First-principles data

Formula & Symmetry & System & Theory & Remark & Result \\
\hline
4H-SiC & P63mc & F on C's site next to Sc on Si's site, in its lowest form at each charge & HSE & not checked against measurements & Ω_rel for q = +2 with EF at the valence-band maximum 10.9 Å3; Ω_rel for q = +2 with EF at the conduction-band minimum 11.6 Å3; strain derivative of the defect formation energy, dE_f/dε, for biaxial tension in the (001) plane, q = +2, EF at the VBM -390 meV/%; dE_f/dε for uniaxial stress ∥ [100] (ε > 0 in tension, q = +2, EF = E_VBM, min. over orientations) -162 meV/%; max ∂E_form/∂ε for [100] uniaxial stress, tension positive, maximum taken over orientations, charge state q = +2, εF = VBM -149 meV/% \\
first activated complex in the rupture of the Si-O bond of the SiO2 model cluster SiF3-OSiH3 by H2O in aqueous medium & - & no further explicit waters, etchant at 1 mol/L, associative path; at this point: Si-O forms & B3LYP-D4/C-PCM & - & Si(central)–O(leaving) bond length 1.596 Å; imaginary frequency magnitude 49 cm⁻¹; d(Si–O) of the forming bond 2.331 Å; ∠(forming bond, bond to LG) 81 deg \\
isolated Cd atom on substrate-free 1H-MoTe2 single layer with a through-thickness Te divacancy, one Te atom missing from each face at the same lateral site & - & - & r2SCAN+rVV10 & not checked against measurements; may not be converged; a trap on the path costs more to leave & trans-sheet penetration energy barrier measured from the as-landed position 0.65 eV \\
α-cristobalite SiO2(101) with 4.9 single silanols per nm² & - & C atom (in a molecule with no bond to the surface; bonded to 3 H and C; one of 3 alike) of intact adsorbed tBuOH, coverage 0.61 per nm² & r2SCAN ΔSCF on r2SCAN+rVV10 geometries & not checked against measurements & core-level C 1s binding-energy shift (relative to C bonded to 3 H and C in gaseous tBuOH) 0.14 eV; initial-state part of the C 1s shift (relative to C bonded to 3 H and C in gaseous tBuOH) 0.71 eV; final-state (screening) part of the C 1s shift (relative to C bonded to 3 H and C in gaseous tBuOH) -0.57 eV \\
β-gallium sesquioxide & - & Si(Ga)–Zn(Ga), charge +1, spin 1/2, on the Ga site with 4 O at a mean 1.84 Å and the Ga site with 4 O at a mean 1.84 Å, about C1 symmetry, nucleus: Ga with 4 O at 1.81 to 1.91 Å, 1.91 Å from the atom with the most spin & HSE & - & ⁶⁹Ga quadrupolar coupling constant CQ 29.3 MHz; asymmetry parameter of the electric-field-gradient (EFG) tensor 0.81; N↑ − N↓ in the atom's Voronoi cell -0.006 electrons; site-projected net spin of s character (PAW sphere) -0.004 electrons; p contribution to the site's PAW-sphere spin magnetisation -0.008 electrons; integrated d spin density inside the atomic PAW sphere 0.004 electrons \\
SiH3CH3* → SiH2CH3* + H* on the Si-terminated TaSi2(10-12) surface with 7.9 CH3/nm² preadsorbed & - & 1.53 nm² cell & harmonic transition-state theory on rev-vdW-DF2 & this method missed its lab check on clean surfaces' barriers; the surface itself rearranges; the layer rearranges into a lower form than its reference; an adsorbed state may be short-lived; the layer has a lower arrangement that the search missed; counts from the reactant's rearranged layer; the top may be too high, as its layer is in a higher form than the reactant's; only an estimate, as no saddle converged & log₁₀ of the forward rate constant kf (s⁻¹) at 200 °C 10.1; log₁₀ of the forward rate constant kf (s⁻¹) at 300 °C 10.6; log₁₀ of the forward rate constant kf (s⁻¹) at 400 °C 10.9 \\
splitting of surface-bound HCOOH into surface-bound HCOO and H on the iridium (111) surface already carrying 1.9 cyclopentadienyl ligands per square nanometer & - & 1.61 nm² cell & RPBE//rev-vdW-DF2 & not checked against measurements; the layer has a lower arrangement that the search missed & ΔrE for separately adsorbed species -0.49 eV \\
wurtzite ZnO & P63mc & Co on Zn's site, charge +1, 4 unpaired electrons, no free-carrier scattering, averaged over directions & r2SCAN + T-matrix and Boltzmann transport & this method missed its lab check on dopants that give free carriers; the defect's scattering is probably a little low; leaves out scattering by the defect's spin or reorientation; the change in the bonds probably reaches beyond the atoms calculated & defect concentration nd that lowers κL by 10% at 300 K 1.1e+20 cm^-3 \\
InGaZnO4 (amorphous, surface OH: 6.9 nm⁻²) & - & band of the bend of OH bonded to Ga and In (the 3rd highest in wavenumber of 3 such; one mode per cell) at the reacting site after the step O-H* + O-SiH2(NEt2)* → (O)2SiH2* + HNEt2 (earlier: SiH2(NEt2)2 binds at O-H and loses NEt2 as HNEt2), 1.2 nm² cell & r2SCAN+rVV10 & not checked against measurements; one small patch, and a learned potential made the glass; the product may have lower forms & IR intensity per cell with the field normal to the surface 0.4 km/mol \\
clean monoclinic ZrO2(-111) slab & - & surface O atom (bonded to 2 Zr, and to Si of the adsorbate; level with the adsorbate-free surface's top heavy atom) beside intact adsorbed Si2H6, coverage 0.75 per nm² & PBEsol ΔSCF on r2SCAN+rVV10 geometries & its lab check passed, but had no case like this; at best metastable, as a reacted form is lower & BE(O 1s) relative to E_vac of the surface prior to adsorption (single-line experimental calibration) 535.28 eV; XPS chemical shift of O 1s from the substrate component -0.05 eV \\
clean (100) surface of MgO & - & N atom (bonded to H, C and Si, and to Mg of the surface; one of 2 alike) of intact adsorbed SiH2(NHtBu)2, coverage 0.71 per nm² & r2SCAN ΔSCF on r2SCAN+rVV10 geometries & not checked against measurements & core-level N 1s binding-energy shift (relative to N bonded to H, C and Si in gaseous SiH2(NHtBu)2) -0.92 eV; initial-state part of the N 1s shift (relative to N bonded to H, C and Si in gaseous SiH2(NHtBu)2) 0.19 eV; final-state (screening) part of the N 1s shift (relative to N bonded to H, C and Si in gaseous SiH2(NHtBu)2) -1.11 eV \\
aqueous conversion of [Cu(C9H6NO)(H2O)4]⁺ (octahedral, doublet, ligand bound by 1 phenolic O and 1 ring N) to [Cu(C9H6NO)(H2O)3]⁺ (square pyramidal, doublet, ligand bound by 1 phenolic O and 1 ring N) & - & balanced by liquid water; ligand, in any protonation state: 8-hydroxyquinolinate & ωB97M-V/SMD//B3LYP-D4 with no outer waters & not checked against measurements & standard free energy change ΔG° at 25 °C -1.0 kJ/mol \\
the aqueous cleavage of the Si-Si bond of SiHF-Si on an edge of a ten-atom cage cut from silicon and capped with H, as on a (100) face (a cluster model of silicon) by NH2O⁻ & - & 3 further explicit waters, etchant at 1 mol/L, associative path & ωB97M-V/C-PCM//B3LYP-D4 & this method missed its lab check; another path, with a much lower barrier, may be taken instead & ΔG‡(25 °C, largest rise from reactants or any earlier minimum) 52.6 kJ/mol; log10 of the per-bond transition state theory rate in s⁻¹ at 25 °C in 1 M etchant 3.6 \\
rearranged form of amorphous HfO2 with F, then modified (O replaced by 2 F: 0.8 per nm²) & - & recoil ejection of HfF from the surface, kick along the outward normal to the group HfF as a whole, which has 2 Hf-O and 5 Hf-F bonds to the surface and whose Hf lies 1.77 Å below the highest atom, 1.19 nm² cell at 0 K, one trajectory after a recoil of 16.41 eV, the departing fragment being the kicked atoms with any ligands that hung on them, less any that have broken away & r2SCAN molecular dynamics & may be off, as the trajectory didn't conserve energy well; a learned potential made the glass & fragment magnetic moment from atomic-sphere integration, t = 136.73 fs 0.00 Bohr magnetons; fragment magnetic moment from atomic-sphere integration, t = 163.44 fs 0.00 Bohr magnetons; fragment magnetic moment from atomic-sphere integration, t = 189.04 fs 0.00 Bohr magnetons; fragment magnetic moment from atomic-sphere integration, t = 213.04 fs 0.00 Bohr magnetons \\
luzonite Ga3AlAs4 & P-43m, no. 215 & point defect Cr(Ga), an ordered alloy & DD-RSH-CAM & this method missed its lab check & lowest stable defect charge state -1 e \\
the aqueous cleavage of the B-O bond of B(OH)2-OSi(OH)3 (a cluster model of borosilicate glass) by HF2⁻ & - & 2 further explicit waters, etchant at 1 mol/L, associative path & DLPNO-CCSD(T)/CBS//B3LYP-D4 plus ωB97M-V/SMD solvation & this method missed its lab check & complexation free energy at 25 °C (reactant complex minus separated reactants) 4.9 kJ/mol; ΔG_TS1 relative to the sum of the isolated reactants (B–F bond making, T = 25 °C) 55.3 kJ/mol; G_rel of the intermediate (adduct, 25 °C, separated reactants as reference) 4.9 kJ/mol; G(TS2) − G(separated reactants) for B–O bond breaking with H transfer at 25 °C 41.1 kJ/mol; G(product complex) − G(separated reactants) at 25 °C -17.6 kJ/mol \\
SiO2/Si(110) interface & - & O atom (bonded to 1 Si at 1.61 Å and 1 As at 1.77 Å with an angle of 150°; bonded to the added As; 1.9 Å into the amorphous SiO2 from the interface) at a Si dangling bond (backed by two O and one Si) with As in place of the Si (charge 0; 1.5 Å into the amorphous SiO2 from the interface) in a stack & r2SCAN ΔSCF on HSE06 geometries & atoms' shifts narrowly missed their lab check; one small model of the interface & defect-induced shift in the O 1s binding energy of the same atom -0.57 eV \\
rutile GeO2 & P42/mnm & As on Ge's site next to a vacancy of Ge, charge -2, spin 1/2, about C1 symmetry, nucleus: O with 2 Ge at 1.77 Å, 2.78 Å from the atom with the most spin & HSE & the sign means little, as η is near 1 & ¹⁷O quadrupolar coupling constant CQ -7.01 MHz; asymmetry parameter of the electric-field-gradient (EFG) tensor 0.90 \\
Al3Hf & I4/mmm & free-standing 1.88 nm thick (101) film, D022 structure, 21 atomic layers, both faces Al-terminated and cut 0.90 Å above the next Al layer, 300 K, current along [1-1-1] & RPBE on rescaled r2SCAN geometries & not checked against measurements; partly reconstructed from the ideal cut & Sharvin conductance per unit width with EF shifted by -0.2 eV 10.6 G₀/nm; Sharvin conductance per unit width with EF shifted by -0.1 eV 9.99 G₀/nm; Sharvin conductance per unit width with EF shifted by +0.1 eV 8.16 G₀/nm; Sharvin conductance per unit width with EF shifted by +0.2 eV 7.31 G₀/nm \\
gaseous SnF2(OH) & - & name: difluoro(hydroxo)tin & G0W0@ωB97X-D3(BJ)//ωB97X-D3(BJ) & not checked against measurements & ionisation energy of occupied level 7, counted from the highest, degenerate levels grouped 14.9 eV; ionisation energy of occupied level 8, counted from the highest, degenerate levels grouped 15.2 eV; ionisation energy of occupied level 9, counted from the highest, degenerate levels grouped 15.7 eV; ionisation energy of occupied level 10, counted from the highest, degenerate levels grouped 16.5 eV; ionisation energy of occupied level 11, counted from the highest, degenerate levels grouped 16.8 eV; ionisation energy of occupied level 12, counted from the highest, degenerate levels grouped 18.2 eV \\
wurtzite gallium mononitride & P63mc, no. 186 & Mn(Ga)–H(i), charge 0, spin 5/2, about C3v symmetry, nucleus: N with 4 Ga at 1.99 to 2.00 Å and 1 Mn at 2.46 Å, 2.46 Å from the atom with the most spin & PBEsol on HSE06 geometries & - & isotropic ¹⁴N hfcc 5.99 MHz; ¹⁴N dipolar HFCC A_dip (A∥ = A_iso + 2A_dip) 0.53 MHz; e²Qq/h (¹⁴N) 0.43 MHz; N↑ − N↓ in the atom's Voronoi cell 0.083 electrons \\
amorphous In-Ga oxide (In:Ga = 2:1) & - & In atom (bonded to 4 O and 1 H; to 5 O without the defect; 1.97 Å from the defect) at interstitial H (charge -1; as H on metal; nearest metals In at 1.9 Å, In at 2.0 Å, In at 2.3 Å, Ga at 3.2 Å and In at 3.3 Å) & r²SCAN & not checked against measurements; a learned potential made the glass; usually not the lowest form at this charge; without the cell's charged background, about 0.2 eV higher per unit of positive charge; with the core hole its sign may differ & initial-state indium 1s core-electron binding energy minus its mean value in the film without defects 0.29 eV; change in the atom's initial-state In 1s binding energy on introducing the defect -0.29 eV \\
decomposition of surface-bound SiH2Cl2 to surface-bound SiHCl2 and H on Si-terminated IrSi(011) (b < a < c) bearing an Cl precoverage of 8.9 per nm² & - & 1.57 nm² cell & RPBE//rev-vdW-DF2 & - & Ea,app (from the gas-phase reactant) 2.20 eV; ETS(covered) − ETS(clean), both relative to the gas phase 1.83 eV \\
PtAl2 & Fm-3m & fluorite-type structure, in tension along [221], other stresses relaxed & RPBE & past the first instability in r2SCAN & tensile Cauchy stress σ at a strain of 27.5% 16.6 GPa; tensile Cauchy stress σ at a strain of 30% 16.5 GPa; tensile Cauchy stress σ at a strain of 32.5% 15.7 GPa \\
bottom Pt(111) / wurtzite Al0.67Sc0.33N (0001) / top W(110) capacitor at short circuit & - & 8 cation planes thick, ordered alloy with zigzag chains of the rarer cation, fcc Pt and bcc W strained to fit the film, abrupt single-domain model, polarized away from the top interface & r2SCAN+rVV10 & not checked against measurements; an electrode reconstructed & E⊥ in the film (normal to the film plane, negative if opposing P) 6.9 MV/cm \\
gas-phase proton-transfer reaction WOF4 + PH3 → WO(PH2)F3 + HF & - & - & ωB97X-D3(BJ) & - & R_W–F (reacting bond in reactant 1) 1.85 Å; Mayer bond order of the reacting W-F bond in the first reactant 1.02; net charge on the W atom in reactant 1 by Hirshfeld partitioning 1.01 e; reacting H-P bond distance in reactant 2 1.42 Å; Mayer bond order of the reacting H-P bond in the second reactant 0.98 \\
Mo3Al & Pm-3n, no. 223 & free-standing [110] nanowire (d = 0.81 nm), 24 atoms per repeat, as Al6Mo18 & r²SCAN & magnetic here, unlike the bulk, perhaps spuriously; functionals differ widely on its moments; its moments gain little, and may vanish with more k-points & largest local magnetic moment on any atom 0.46 Bohr magnetons; lowest site magnetic moment (largest moment taken as positive) -0.08 Bohr magnetons; signed sum of atomic magnetic moments in the 24-atom cell 1.60 Bohr magnetons \\
InN (space group P63mc) with 1.39% C occupancy of the In sites (4.5×10²⁰ C atoms per cm³) & - & periodic array of neutral dopants, at the undoped r2SCAN lattice, site symmetry m, no spin-orbit coupling & r²SCAN & not checked against measurements & Fermi energy referenced to the CBM (RBA, dopant-free host, same electron density) 1.253 eV; density of states at EF with the host bands unperturbed and EF shifted to give the same electron concentration 1.1e+21 per eV per cm³ \\
Cl-terminated Si0.5Ge0.5(100)-(2×1) (one Cl per dimer atom) & - & recoil ejection of SiCl from the surface, kick 25° from the outward normal at a random open azimuth to the group SiCl as a whole, which has 3 Si-Ge bonds to the surface and whose Si lies 2.03 Å below the highest atom, 1.22 nm² cell at 0 K & r2SCAN molecular dynamics & not checked against measurements; may be off, as the trajectory didn't conserve energy well; the threshold for a recoil of one of its atoms alone could be quite different & minimum recoil energy for ejection 7.65 eV; ratio of the recoil energy threshold to the removal energy with atoms held fixed 1.36 \\
pristine Ni(111) & - & ordered monolayer of the carboxylic acid C7HF5O2 (R-COOH → RCOO* + ½ H2, R = pentafluorophenyl), 3.21 molecules per nm², 2 per cell & optB88-vdW on rev-vdW-DF2 geometries & not checked against measurements; noisy by about 0.05 eV & Φ_bare 5.38 eV \\
the reactant complex of the gas-phase abstraction Rh(EtCp)(CO)2 + H → Rh(cyclo[C(CHCH3)CHCHCHCH])(CO)2 + H2 & - & doublet & r2SCAN-D4//ωB97X-D3(BJ) & not checked against measurements & ΔH_298 with respect to the isolated reactants -115.7 kJ/mol \\
tellurobismuthite (dibismuth tritelluride) & - & point defect Ru(Bi) & HSE & spin-orbit coupling matters here, and is left out; less sure for a partly filled d or f shell; this method missed its lab check & acceptor ionization energy (0/1-) 0.33 eV; (0/1-) charge transition level below the CBM 0.54 eV \\